DFT results

ZrSSe [Pnma] by DD-RSH-CAM → calculated minimum direct band gap 1.478 eV
LiSrN [P4<sub>2</sub>/mmc] by PBEsol → calculated minimum direct band gap 0.876 eV
Al2NP [Pmn21] by r²SCAN → cell volume per atom 14.6 Å^3/atom
Sr2NbO4 [I4/mmm], at 5 GPa by MACE-MPA-0 (machine-learned potential) → cell volume per atom 14.4 Å^3/atom
HfZrCN [Pmm2] by r2SCAN-L → formation energy per atom -1.36 eV atom⁻¹
Ta<sub>4</sub>Nb<sub>3</sub> [P6/mmm] by PBEsol → cell volume per atom 18.0 Å^3/atom
CuMgPtSb [F-43m] by r²SCAN → cell volume per atom 16.9 Å^3/atom
GaAl2P2As [P3m1], at 1 GPa by PBE0-1/3 → calculated minimum direct band gap 3.881 eV
ScPdAgZn [F-43m] by PBEsol → electronic DOS in a window of about ±0.2 eV centered on the Fermi energy 0.525 states/eV per atom, average band velocity magnitude at E<sub>F</sub> 6.171 10⁵ m/s, G<sub>H</sub> 28.45 GPa, aggregate Young's modulus Y (VRH) 79.11 GPa, single-crystal elastic constant C11 136.0 GPa, single-crystal elastic constant C12 112.7 GPa
Bi7SbSe12 [Pm] by HSE06+D3(BJ) → calculated energy band gap 1.35 eV
NbV<sub>2</sub>C<sub>2</sub> [R-3m] by r²SCAN → density 6.532 g/cc, average nearest-neighbor distance 2.058 angstrom, cell parameter a 3.022 angstrom, unit-cell parameter c 21.10 angstrom, mean distance between the niobium site and the 6 closest atoms 2.234 angstrom
Al2Se5 [C2/m], -3% uniaxial strain along [010] by LDA → lowest q = 0 optical phonon frequency ν<sub>opt</sub> (minus sign if imaginary) 50.99 cm^-1
Zr<sub>3</sub>V<sub>2</sub>NbN<sub>6</sub> [P3m1] by r²SCAN → density 7.137 g/cc, average nearest-neighbor distance 2.179 angstrom, cell parameter a 3.145 angstrom, unit-cell parameter c 15.00 angstrom, mean distance between the vanadium site and the 6 closest atoms 2.140 angstrom
AuGePSe [R3m] by HSE06 (remark: without LO-TO splitting) → maximum zone-center phonon frequency (no LO-TO splitting) 423 cm^-1
BaPt2B2C [I4/mmm] by r²SCAN → ab-plane electron-phonon resistivity at room temperature 18.51 μΩ cm, phonon contribution to the c-axis resistivity at room temperature 20.08 μΩ cm, λ<sub>ep</sub> 0.234, electronic mean free path at room temperature 16.43 nm
TiO2-II [Pbcn], -1.5% biaxial strain in the (001) plane by PBEsol → elastic strain energy 5.254 meV/atom, direction-averaged in-plane stress σ<sub>ip</sub> (positive for tension) -5.662 GPa